Calculated properties

With r²SCAN, we obtain for LiBiTi$_{2}$O$_{6}$ (space group R3) (-1% (0001) biaxial strain) (remark: doubtful) a hole conductivity effective mass (directional harmonic mean) of 2.040 m₀.

Calculations on Mg$_{2}$ZrTiO$_{6}$ (space group I4/m) with GGA-PBEsol (remark: doubtful) yield a hole conductivity effective mass (directional harmonic mean) of 0.724 m₀.

Calculations on NaInO$_{2}$ (space group R$\bar{3}$m) with GGA-PBE (remark: doubtful) yield a hole conductivity effective mass (directional harmonic mean) of 1.592 m₀.

Calculations on Ge4SSe3 (space group Pm) (-2.4% biaxial strain in the (001) plane) with GLLB-SC yield a hole conductivity effective mass (directional harmonic mean) of 0.295 m₀.